* non-crystalline InGaZnO4 formed by cooling at 3 kelvin per picosecond, Zn atom (bonded to 4 O; 3.72 Å from the defect) at an O vacancy holding one H (charge +1; as H on metal; the missing O was bonded to 1 Ga and 2 Zn; nearest metals Ga at 1.5 Å, Zn at 2.0 Å, Zn at 2.6 Å, Ga at 2.9 Å and Ga at 2.9 Å): HSE06 on r2SCAN geometries (remark: such values missed their lab check; a learned potential made the glass; includes a lasting rearrangement of the glass) quadrupole coupling C_Q of ⁶⁷Zn 26.8 MHz